Computed values

Compound, System, Functional, Average DOS within approximately ±0.4 eV of the Fermi level [states/eV per atom]
delta-Ni₂Al₃, "Pb incorporated on the Al sublattice (11-fold site), substitution level 1/18", PBEsol, 0.277